DFT results

r2SCAN+rVV10 run on otherwise clean Si(001)-2×1, reaction H* + H* → H2(g) (recombinative desorption) at facing atoms of two dimer rows (Si-H and Ge-H), 2.36 nm² cell (remark: a bare dimer is flat rather than buckled in some state) finished: transition-state interatomic distance of the H–H bond made in the reaction = 0.99 Å, d(Si–H) at the TS (bond cleaved) = 1.94 Å, d(Ge–H) at the TS (bond cleaved) = 2.00 Å, lower limit of the transition-state imaginary frequency = 574 cm⁻¹
r2SCAN+rVV10 run on otherwise clean Ge(001)-2×1, with one B atom as the first atom's partner in its dimer, reaction H* + H* → H2(g) (recombinative desorption) at neighbouring atoms of two dimers in one row (Ge-H and Ge-H), 2.56 nm² cell finished: transition-state interatomic distance of the H–H bond made in the reaction = 1.00 Å, TS bond length of the shorter of the two Ge–H bonds that are cleaved = 1.86 Å, TS bond length of the longer of the two Ge–H bonds that are cleaved = 1.89 Å, lower limit of the transition-state imaginary frequency = 682 cm⁻¹
r2SCAN+rVV10 run on hydroxylated (101) face of α-cristobalite (SiO2) bearing 4.9 Q³ silanols per nm², etch step (*O)3Si(CH3) + H(g) → (*O)3Si(CH2•) + H2(g) (H• taking H), 1.63 nm² cell finished: H-H distance at the transition state (a bond that the reaction forms) = 0.91 Å, scissile C–H bond length in the transition structure = 1.38 Å, lower limit of the transition-state imaginary vibrational frequency = 1062 cm⁻¹
r2SCAN+rVV10 run on otherwise clean Ge(001)-2×1, with one As atom as the first atom's partner in its dimer, reaction H* + H* → H2(g) (recombinative desorption) at neighbouring atoms of two dimers in one row (Ge-H and Ge-H), 2.56 nm² cell finished: transition-state interatomic distance of the H–H bond made in the reaction = 0.94 Å, TS bond length of the shorter of the two Ge–H bonds that are cleaved = 1.93 Å, TS bond length of the longer of the two Ge–H bonds that are cleaved = 1.94 Å, lower limit of the transition-state imaginary frequency = 197 cm⁻¹
r2SCAN+rVV10 run on β-Si3N4(0001) slab with 6.0 NH2 and 6.0 NH surface sites per nm², reaction N-H* + SiH2(NEt2)2 → N-SiH(NEt2)2* + H2 (first ligand exchange), 1.50 nm² cell finished: H-H distance at the transition state (a bond that the reaction forms) = 1.05 Å, saddle-point distance R(Si···N) of the bond formed in the reaction = 1.84 Å, TS bond length of the scissile N-H bond = 1.28 Å, TS bond length of the scissile Si-H bond = 1.86 Å, lower limit of the transition-state imaginary vibrational frequency = 1263 cm⁻¹
r2SCAN+rVV10 run on molybdenum (110) surface with half a monolayer of oxygen adsorbed in three-fold hollows in a (2×1) pattern, reaction H2 → H* + H* (dissociative adsorption), 1.12 nm² cell finished: TS bond length of the H–H bond that is cleaved = 1.00 Å, lower limit of the transition-state imaginary frequency = 576 cm⁻¹
r2SCAN+rVV10 run on H-covered diamond(001)-2×1, reaction H(g) + H* → H2(g) (abstraction by a radical) at a surface C atom, 1.01 nm² cell finished: transition-state interatomic distance of the H–H bond made in the reaction = 0.90 Å, d(C–H) at the TS (bond cleaved) = 1.41 Å, lower limit of the transition-state imaginary frequency = 911 cm⁻¹
r2SCAN+rVV10 run on otherwise H-covered Si(001)-2×1, reaction SiH3* + H* → SiH2* + H2(g) (elimination from an adsorbed fragment; the group's H leaves with the other site's H, and its Si atom bonds to that site) at neighbouring atoms of two dimers in one row (Si-SiH3 and Si-H), 2.36 nm² cell finished: transition-state interatomic distance of the H–H bond made in the reaction = 0.93 Å, transition-state interatomic distance of the Si–Si bond made in the reaction = 2.93 Å, TS bond length of the shorter of the two Si–H bonds that are cleaved = 1.75 Å, TS bond length of the longer of the two Si–H bonds that are cleaved = 2.18 Å, lower limit of the transition-state imaginary frequency = 1174 cm⁻¹
r2SCAN+rVV10 run on H:Ge(001)-2×1 with one P atom paired with the first atom in its dimer, reaction H* + H* → H2(g) (recombinative desorption) at neighbouring atoms of two dimers in one row (Ge-H and Ge-H), no H on P, 2.56 nm² cell finished: transition-state interatomic distance of the H–H bond made in the reaction = 0.93 Å, TS bond length of the shorter of the two Ge–H bonds that are cleaved = 1.94 Å, TS bond length of the longer of the two Ge–H bonds that are cleaved = 1.94 Å, lower limit of the transition-state imaginary frequency = 166 cm⁻¹
r2SCAN+rVV10 run on otherwise clean Si0.25Ge0.75(001)-2×1, strained to the lattice of Si (−3.0%), reaction H* + H* → H2(g) (recombinative desorption) at the two atoms of one dimer (Si-H and Si-H), 2.36 nm² cell (remark: one random arrangement of the alloy) finished: transition-state interatomic distance of the H–H bond made in the reaction = 1.01 Å, TS bond length of the shorter of the two Si–H bonds that are cleaved = 1.65 Å, TS bond length of the longer of the two Si–H bonds that are cleaved = 2.02 Å, lower limit of the transition-state imaginary frequency = 946 cm⁻¹
r2SCAN+rVV10 run on H-covered Si(001)-2×1, with one As atom in the nearest like top site that isn't bonded to the site, reaction H* + H* → H2(g) (recombinative desorption) at the two atoms of one dimer (Si-H and Si-H), no H on As, 2.36 nm² cell finished: transition-state interatomic distance of the H–H bond made in the reaction = 0.96 Å, TS bond length of the shorter of the two Si–H bonds that are cleaved = 1.69 Å, TS bond length of the longer of the two Si–H bonds that are cleaved = 2.13 Å, lower limit of the transition-state imaginary frequency = 832 cm⁻¹
r2SCAN+rVV10 run on H:In0.5Ga0.5P(001)-2×2, reaction SiH4(g) + H* → SiH3* + H2(g) (exchange with a surface group; the molecule's H atom bonds to the surface group's H atom, and the rest of the molecule stays on the surface) at a surface P atom, one H on each dimer, 1.28 nm² cell (remark: one random arrangement of the alloy) finished: transition-state interatomic distance of the H–H bond made in the reaction = 0.97 Å, d(Si–H) at the TS (bond cleaved) = 1.77 Å, d(P–H) at the TS (bond cleaved) = 1.82 Å, lower limit of the transition-state imaginary frequency = 822 cm⁻¹